DFT results

aqueous [Hf(C2H2O3)(H2O)6]²⁺, dodecahedral, singlet, ligand bound by 1 alcohol O and 1 carboxyl O; ligand, in any protonation state: glycolate / ωB97M-V/SMD//B3LYP-D4 with no outer waters / Hf charge in Knizia's intrinsic atomic orbital scheme 1.78 e / intrinsic atomic orbital charge on the glycolate ligand -1.08 e / average IAO charge per water ligand 0.22 e / max q_IAO(H) 0.449 e